[PBEsol] SrPtSb2 (Cmcm, #63): DOS near EF (about ±0.4 eV) = 0.371 states/eV per atom
[r2SCAN] RbScS2 (R-3m, #166), (11-20) slab, d_slab = 11.4 Å: VBM depth below vacuum = 4.52 eV
[PBEsol] AgSn4Se5 (I4/m, #87): bulk modulus B = 61 GPa
[HSE06] Pd2InGa (P4/mmm, #123): DOS near EF (about ±0.2 eV) = 0.289 states/eV per atom, ⟨vF⟩ = 9.812 10⁵ m/s